Calculated properties

BaIn₂Ga₂(100) slab (space group I4/mmm), 4.7 Å thick by MS-B86bl -> electronic density of states near the Fermi level (within about 0.2 eV) 0.732 states/eV per atom
TiTaMo₄(010) slab (space group Cmmm), 9.5 Å thick by EV93 -> electronic density of states near the Fermi level (within about 0.2 eV) 1.735 states/eV per atom
CuFeSb, (11-20) film, about 8 Å thick, with Ag for the outermost Cu by DFT-PBEsol -> electronic density of states near the Fermi level (within about 0.2 eV) 0.605 states/eV per atom, spin polarization near the Fermi level -16.21 %, highest spin moment of any atom 2.504 Bohr magnetons
Ti₂AgAl₃ (space group Cmmm) by DFT-r2SCAN -> electronic density of states near the Fermi level (within about 0.2 eV) 0.446 states/eV per atom
WAs₂ (space group C2/m) by DFT-PBEsol -> electronic density of states near the Fermi level (within about 0.2 eV) 0.389 states/eV per atom
SrMg₂Y(110) slab (space group P4/mmm), 5.6 Å thick by DFT-PBEsol -> electronic density of states near the Fermi level (within about 0.2 eV) 1.162 states/eV per atom
Ta₄Co₅(100) slab (space group I4/mmm), 12.0 Å thick by WC -> electronic density of states near the Fermi level (within about 0.2 eV) 0.976 states/eV per atom
Ru₅Pt₄(001) slab (space group I4/mmm), 5.7 Å thick by DFT-HSE06 -> electronic density of states near the Fermi level (within about 0.2 eV) 0.785 states/eV per atom
PrAl₂Si₂(10-11) slab (space group P-3m1), 6.4 Å thick by BEEF-vdW -> electronic density of states near the Fermi level (within about 0.2 eV) 1.263 states/eV per atom, spin polarization near the Fermi level 77.18 %, highest spin moment of any atom 2.176 Bohr magnetons
Bi₃S₄ (space group R-3m) by OFR2 -> electronic density of states near the Fermi level (within about 0.2 eV) 0.339 states/eV per atom
AgCu4Zn5 (space group P4/mmm), (110) surface, 8.1 Å film by optB88-vdW (remark: doubtful) -> electronic density of states near the Fermi level (within about 0.2 eV) 0.262 states/eV per atom
Mg₂Pd₃Sn₂(11-20) slab (space group R3m), 6.7 Å thick by DFT-r2SCAN -> electronic density of states near the Fermi level (within about 0.2 eV) 0.443 states/eV per atom
IrAlO₄ (space group Cmmm) by DFT-HSE06 -> electronic density of states near the Fermi level (within about 0.2 eV) 0.278 states/eV per atom
Rh2Pd3, (0001) film, about 11 Å thick ({111} on the underlying cubic axes), with Co for the outermost Rh by DFT-PBEsol -> electronic density of states near the Fermi level (within about 0.2 eV) 1.253 states/eV per atom, spin polarization near the Fermi level -66.13 %, highest spin moment of any atom 2.053 Bohr magnetons
TiCuAl(11-20) slab (space group P-6m2), 6.3 Å thick by DFT-HSE06 -> electronic density of states near the Fermi level (within about 0.2 eV) 0.523 states/eV per atom
Pt₃Cu₄(100) slab (space group C2/m), 15.6 Å thick by DFT-r2SCAN -> electronic density of states near the Fermi level (within about 0.2 eV) 0.591 states/eV per atom
BaAuSn₃(100) slab (space group I4mm), 10.0 Å thick by DFT-r2SCAN (remark: doubtful) -> electronic density of states near the Fermi level (within about 0.2 eV) 0.292 states/eV per atom
Ba4Rh2AuZn (space group P-6m2), (11-20) surface, 11.3 Å film by DFT-r2SCAN -> electronic density of states near the Fermi level (within about 0.2 eV) 0.625 states/eV per atom
Mg3RhCu2 (space group P-3m1), (10-10) surface, 3.8 Å film by r2SCAN+D3(BJ)-ATM -> electronic density of states near the Fermi level (within about 0.2 eV) 0.492 states/eV per atom
Sr₂CaAg₆, (10-10) slab, approximately 7 Å in thickness, {11-20}-oriented in the parent hexagonal frame, gold in place of the outermost silver by HSEsol -> electronic density of states near the Fermi level (within about 0.2 eV) 0.239 states/eV per atom
Mg₂PtPd₃(100) slab (space group Cmmm), 6.0 Å thick by DFT-PBEsol -> electronic density of states near the Fermi level (within about 0.2 eV) 0.729 states/eV per atom
Cr2Pt6B (space group Fm-3m), (111) surface, 18.4 Å film by DFT-r2SCAN -> electronic density of states near the Fermi level (within about 0.2 eV) 0.878 states/eV per atom, spin polarization near the Fermi level 49.65 %, highest spin moment of any atom 3.752 Bohr magnetons
SrSn₂Ge₂(11-20) slab (space group P-3m1), 9.6 Å thick by HSE12s+SOC -> electronic density of states near the Fermi level (within about 0.2 eV) 0.485 states/eV per atom
Ta2NbWC4 (space group P4mm), (110) surface, 11.1 Å film by r2SCAN+SOC -> electronic density of states near the Fermi level (within about 0.2 eV) 0.394 states/eV per atom
TaNi4Ga (space group C2/m), (010) surface, 11.7 Å film by DFT-PBEsol -> electronic density of states near the Fermi level (within about 0.2 eV) 0.693 states/eV per atom
MoCo₂ (space group Cmcm) by WC -> electronic density of states near the Fermi level (within about 0.2 eV) 1.128 states/eV per atom
Hf₃VS₂Se₆ (space group Cm), two-dimensional (2D) nanosheet, 1 layer thick by rVV10 -> electronic density of states near the Fermi level (within about 0.2 eV) 0.425 states/eV per atom, spin polarization near the Fermi level 84.88 %, highest spin moment of any atom 1.220 Bohr magnetons
Ba5Ga (space group P4/mmm), (110) surface, 5.8 Å film by DFT (LDA) -> electronic density of states near the Fermi level (within about 0.2 eV) 1.220 states/eV per atom
SrIr₂Si₂, (100) slab, film thickness ~8 Å, plane indexed on the ordered lattice, Ru replacing the outermost Ir atoms by HISS -> electronic density of states near the Fermi level (within about 0.2 eV) 0.335 states/eV per atom
Co₃Pt₂Ni₄, (100) slab, film thickness ~11 Å, plane indexed on the ordered lattice by DFT-HSE06 -> electronic density of states near the Fermi level (within about 0.2 eV) 0.229 states/eV per atom, spin polarization near the Fermi level -10.45 %, highest spin moment of any atom 2.348 Bohr magnetons
Rh4Ni (space group I4/mmm) by DFT-PBEsol -> electronic density of states near the Fermi level (within about 0.2 eV) 1.491 states/eV per atom
PtSbSe(11-20) slab (space group P3m1), 11.7 Å thick by DFT-r2SCAN -> electronic density of states near the Fermi level (within about 0.2 eV) 0.243 states/eV per atom